Calculated properties

Q: What does r²SCAN+rVV10 give for La-substituted Pbca Hf0.75Zr0.25O2 (antipolar orthorhombic), La/(all cations) = 12.5%, compensating O vacancy site fraction = 3.12% (cell and ions relaxed to zero stress, single Hf21Zr7La4O62 SQS cell)?
A: The average QTAIM atomic charge of La is 2.15 e, the average QTAIM atomic charge of Hf is 2.71 e, the average QTAIM atomic charge of Zr is 2.68 e and the average QTAIM atomic charge of O is -1.36 e.

Task: estimate the r²SCAN+rVV10 result for La-substituted Pbca Hf0.25Zr0.75O2 (antipolar orthorhombic), La/(all cations) = 12.5%, compensating O vacancy site fraction = 3.12% (cell and ions relaxed to zero stress, single Zr21Hf7La4O62 SQS cell).
Answer: average QTAIM atomic charge of La 2.15 e, average QTAIM atomic charge of Zr 2.67 e, average QTAIM atomic charge of Hf 2.72 e and average QTAIM atomic charge of O -1.35 e